Simulation summary

We ran r2SCAN on Rb3OsO5 (Cmcm) and found that its largest on-site spin moment (sphere-integrated) is 0.34 μB.
When Ce3ScO4Br4 (Amm2) is calculated with r2SCAN+rVV10, the largest on-site spin moment (sphere-integrated) is 0.94 μB.
We ran r2SCAN on MnNiRh6 (P4/mmm) and found that its largest on-site spin moment (sphere-integrated) is 3.66 μB.
We ran r2SCAN on GdRhO3 (Pnma) and found that its largest on-site spin moment (sphere-integrated) is 6.84 μB and its energy of the lowest competing magnetic order relative to the lowest altermagnetic order is -0.3 meV per magnetic atom.
We ran r2SCAN+rVV10 on TlU2Se6 (Immm) and found that its largest on-site spin moment (sphere-integrated) is 1.96 μB.
We ran r2SCAN+U on BiCuO(AsO4) (P-1) and found that its largest on-site spin moment (sphere-integrated) is 0.73 μB.
Measurements on Ca2Fe2O5 (Pnma) find an ordered moment of 4.5 μB (for Fe, 4.2 K). We ran r2SCAN+U on dicalcium ferrite (Fmmm) and found that its largest on-site spin moment (sphere-integrated) is 3.88 μB and its energy of the lowest competing magnetic order relative to the lowest altermagnetic order is -38 meV per magnetic atom.
We ran r2SCAN+U+rVV10 on FeBr2Cl (Imm2) and found that its largest on-site spin moment (sphere-integrated) is 3.83 μB.
When CrMnGaC (P-6m2) is calculated with r2SCAN, the largest on-site spin moment (sphere-integrated) is 2.67 μB and the energy of the lowest competing magnetic order relative to the lowest altermagnetic order is -24 meV per magnetic atom.
We ran r2SCAN on Mn2PdAu (Pmmm) and found that its largest on-site spin moment (sphere-integrated) is 4.14 μB.
When Tl3Bi2NpTe6 (C2/m) is calculated with r2SCAN+rVV10, the largest on-site spin moment (sphere-integrated) is 3.84 μB.